With RPBE//rev-vdW-DF2, we obtain for the reaction AlH(iPr-amd)* → Al(iPr-amd)* + H* on Cu(111) (iPr-amd: N,N'-diisopropylacetamidinate) an activation energy from the adsorbed reactant of 0.11 eV.
Calculations on the fragmentation of adsorbed CH3N(CH)CH3 into N(CH3)2 and CH adspecies on Al-terminated Al3Ti(110) with rev-vdW-DF2 (remark: this method missed its lab check) yield an activation energy from the adsorbed reactant of 0.58 eV.
Calculations on the reaction Al(MeCp)I2* → AlI2* + (MeCp)* on Al/Sc-terminated Al3Sc(111) with r2SCAN+rVV10//rev-vdW-DF2 (remark: the same calculation in rev-vdW-DF2 missed its lab check) yield an activation energy from the adsorbed reactant of 0.16 eV and an ETS − E(gas-phase reactant) of -2.24 eV.
Calculations on breakdown of CHNH already adsorbed on nickel (111) into CH* and NH* with rev-vdW-DF2 (remark: this method missed its lab check) yield an activation energy from the adsorbed reactant of 0.83 eV.